## bare W(110), surface W atom (bonded to H and 10 W, and to S of the adsorbate; 0.1 Å above the adsorbate-free surface's top heavy atom) beside reacted PhSH (split into C6H5S (on W) and H (on W)), coverage 0.88 per nm²
r²SCAN ΔSCF on r²SCAN+rVV10 geometries results
remark: its lab check passed, but had no case like this; other products may be lower
W 4f7/2 core-level binding energy relative to E_F (calibrated against one experimental peak): 31.33 eV
W 4f7/2 relative binding energy (substrate line set to zero): -0.06 eV
W 4f7/2 CLS in the initial-state approximation, relative to the substrate peak: 0.10 eV
final-state contribution to the W 4f7/2 core-level shift relative to the substrate peak: -0.16 eV